We ran LDA on r²SCAN+rVV10 geometries on a free-standing (100) film of 8 cation layers cut from anatase (I41/amd) TiO2 (2×1 cell, with 2 × (3 O replaced by 2 N) on each face per 72 Å² cell) (remark: not checked against measurements; these methods wrongly put other TiO2 phases below rutile) and found that its energy relative to the bulk rutile (P42/mnm) phase and free NH3 and H2O at 0 K is 826.3 meV per cation and its energy of the crystal that it was cut from relative to the bulk rutile (P42/mnm) phase is -35.8 meV per cation.